Computed values

compound	space group	theory	result
intermetallic ZrNbFe4	F-43m	r²SCAN	plasma energy 3.60 eV; Fermi velocity v_F (rms) 2.86 ×10⁵ m/s; ρ_0 × λ 11.5 ×10⁻¹⁶ Ω m²; transport spin polarization P_t -1 %
thallium tungsten chloride Tl3W2Cl9	P6_3/mmc	r2SCAN+U+rVV10	mean Bader basin volume V_Bader of Tl 30.6 Å^3; mean Bader basin volume V_Bader of W 14.1 Å^3; mean Bader basin volume V_Bader of Cl 27.2 Å^3
La3Co3Sb	P21/m	r²SCAN	La-5d N(E_F) per eV per La atom 0.61; La-4f N(E_F) per eV per La atom 0.068; Co-3d N(E_F) per eV per Co atom 0.57; Sb-5s N(E_F) per eV per Sb atom 0.015; Sb-5p N(E_F) per eV per Sb atom 0.18
zinc scandium indium oxide ZnScInO4	Imma	r²SCAN	EFG tensor eigenvalue V_zz for Zn 0.199 ×10²¹ V/m²; EFG asymmetry parameter η at the Zn site 0.38; magnitude of C_Q(Zn) 0.587 MHz; Zn NQR frequency ν_NQR (highest line) 0.171 MHz; EFG tensor eigenvalue V_zz for Sc -0.72 ×10²¹ V/m²; EFG asymmetry parameter η at the Sc site 0.29